{"formula": "clean Ge(111)-(2×2) with adatoms", "case": "reaction SiH3Cl(g) → SiH2Cl* + H* (dissociative adsorption; SiH2Cl goes to the Ge rest atom and H to the Ge adatom) at an adatom and the nearest rest atom (bare Ge and bare Ge), surface supercell of 1.66 nm²", "xc": "HSE06-D3(BJ)//r2SCAN+rVV10", "remark": "r2SCAN+rVV10 missed its lab check on barriers", "activation energy from the adsorbed state [eV]": 0.69, "energy of the transition state above the separated reactants [eV]": 0.22, "activation energy of the reverse reaction [eV]": 0.54, "ΔE‡_overall, largest rise from any state to a subsequent one [eV]": 0.69}
{"formula": "β-Si3N4(0001) slab capped with 6.0 NH2/nm² and 6.0 NH/nm²", "case": "etch step (*N)2(*NH)SiF + HCl(g) + NH3(g) → (*N)2SiClF···*NH2 + NH3(g) (HCl adding across the Si-N back bond (to *NH), with NH3 as the proton's relay), in-plane cell area of 1.50 nm²", "xc": "HSE06-D3(BJ)//r2SCAN+rVV10", "remark": "r2SCAN+rVV10 missed its lab check on barriers; a higher saddle may lie on the way; a proton is already shared or passed in the adsorbed state; the saddle covers only a later part of the step", "activation energy from the adsorbed state [eV]": 2.97}
{"formula": "α-cristobalite SiO2(101) with 2.4 OTMS and 2.4 OH per nm²", "case": "reaction O-H* + InMe3 → O-InMe2* + CH4 (first ligand exchange), simulation cell of area 1.63 nm²", "xc": "HSE06-D3(BJ)//r2SCAN+rVV10 with a CCSD(T) cluster correction", "remark": "r2SCAN+rVV10 missed its lab check on barriers", "activation energy from the adsorbed state [eV]": 0.92, "ΔETS (vs. separated reactants) [eV]": 0.19, "backward activation energy from the adsorbed product complex [eV]": 1.60, "overall Ea (max. rise from any state to a later state, incl. desorption) [eV]": 0.92}
{"formula": "otherwise clean AlAs(110)", "case": "reaction H* + H* → H2(g) (recombinative desorption) at two top atoms that face each other across a trough (Al-H and As-H), simulation cell of area 1.36 nm²", "xc": "RPBE//r2SCAN+rVV10", "remark": "r2SCAN+rVV10 missed its lab check on barriers", "activation energy Ea [eV]": 0.55, "backward activation energy from the adsorbed product complex [eV]": 0.90}
{"formula": "amorphous phase of La2Hf2O7", "case": "reaction La-O + NH3 → La-NH2 + H-O of one molecule with one La-O bond, one representative site: d(La–O) = 2.55 Å, attacked La neighbors 8 O, leaving O neighbors 1 Hf + 3 La, ∠La–O–X = 101°, 111°, 115° from this bond", "xc": "PBE0-D3(BJ) on r2SCAN+rVV10 geometries", "remark": "barely checked against measurements; a learned potential made the glass; other bonds change too; probably about 0.2 eV too low, to judge by coupled cluster on molecules; the search is unsure in glasses with a metal; the attacked bond doesn't fully break; a higher saddle may lie on the way", "activation energy Ea from the lowest-energy pre-reaction state at the bond [eV]": 0.13}
{"formula": "clean InP(110) surface", "case": "reaction H2S(g) → SH* + H* (dissociative adsorption; SH goes to the In atom and H to the P atom) at two top atoms that face each other across a trough (bare In and bare P), simulation cell of area 1.47 nm²", "xc": "rev-vdW-DF2//r2SCAN+rVV10", "remark": "r2SCAN+rVV10 missed its lab check on barriers", "activation energy from the adsorbed state [eV]": 0.19, "ΔETS (vs. separated reactants) [eV]": -0.63, "activation barrier for the reverse reaction [eV]": 0.22}
{"formula": "clean monoclinic HfO2(-111) surface", "case": "ligand transfer O* + Hacnac → O-H* + acnac* (acnac = 4-iminopent-2-en-2-olate), which hands acnac to a top Hf atom (originally bonded to 6 O), cell area 1.31 nm²", "xc": "HSE06-D3(BJ)//r2SCAN+rVV10", "remark": "not checked against measurements; the barrier may be largely the molecule's release from another site", "activation energy from the adsorbed state [eV]": 0.39, "ΔETS (relative to the separated reactants) [eV]": -1.81, "activation energy of the reverse reaction [eV]": 0.49}
{"formula": "clean InSb(110) surface", "case": "reaction Al(CH3)3(g) → Al(CH3)2* + CH3* (dissociative adsorption; Al(CH3)2 goes to the Sb atom and CH3 to the In atom) at two bonded surface atoms (bare In and bare Sb), surface supercell of 1.80 nm²", "xc": "HSE06-D3(BJ)//r2SCAN+rVV10", "remark": "r2SCAN+rVV10 missed its lab check on barriers", "activation energy from the adsorbed state [eV]": 0.38, "energy of the transition state above the separated reactants [eV]": -0.56, "activation energy of the reverse reaction [eV]": 0.47, "ΔE‡_overall, largest rise from any state to a subsequent one [eV]": 0.38}